Computed values

Task: estimate the PBEsol (partly with r2SCAN force constants) + T-matrix and Boltzmann transport result for interstitial Pt in diamond cubic Si (Fd-3m) (neutral, 1e20 defects/cm³) (remark: the same calculation in r2SCAN missed its lab check; from a small supercell, whose images affect the defect strongly; rough, as an atom is too loosely held to be harmonic; rough, as it relaxed to another structure than r2SCAN's; that move may be an artifact of one k-point; rough, as its distortion may be an artifact of one k-point).
Answer: lattice thermal conductivity at room temperature with defect scattering from force-constant changes only (defect mass neglected) 84.4 W/m·K

Q: What does LDA on r2SCAN+rVV10 geometries give for a freestanding (001)-oriented film of GeO2 in the α-PbO2 structure (Pbcn, 3 cation layers thick) (indices defined for lattice constants 4.3, 5.3, 4.8 Å, nothing adsorbed) (remark: not checked against measurements)?
A: The bulk energy of the corresponding polymorph with respect to rutile (P42/mnm) is 91.3 meV per cation.

Q: What does HSE06 ΔSCF on r2SCAN+rVV10 geometries give for a surface Hf atom (bonded to 6 O, and to N of the adsorbate; 1.5 Å below the adsorbate-free surface's top heavy atom) beside intact adsorbed ZrCp(NMe2)3 on (-111)-oriented monoclinic HfO2 after surface hydroxylation (2.3 × 10¹⁴ terminal and 2.3 × 10¹⁴ bridging OH groups/cm²) (adsorbed at a surface density of 0.76 × 10¹⁴ per cm²) (remark: its lab check passed, but had no case like this; its calibration, in a metal, may not carry over; less sure for a transition metal in a compound)?
A: The Hf 4f7/2 binding energy (referenced to the vacuum level of the adsorbate-free surface, calibrated to one measured line) is 21.43 eV.

Task: estimate the PBE0-D3(BJ)//ωB97X-D3(BJ) result for the gas-phase dissociation SeCl(OiPr) → SeCl + OiPr (remark: not checked against measurements).
Answer: BDE(0 K) 2.30 eV